DFT results

Compound & Space group & System & Method & Result & experimental value \\
\hline
Ti$_4$N$_5$ & P$\bar{1}$, No. 2 & - & r²SCAN & volume per atom 10.2 Å³/atom & - \\
matlockite (PbClF) & P4/nmm, No. 129 & - & HSE06 & formation enthalpy -1.85 eV per atom & formation enthalpy = -534.7 kJ/mol (298 K) \\
KAgS & P6$_3$/mmc, No. 194 & compare: structure & PBEsol & GGA-PBEsol bandgap E$_g$ 0.29 eV & - \\
Li$_5$YS$_4$ & P2$_1$/m, No. 11 & - & r²SCAN & formation enthalpy -1.73 eV per atom & - \\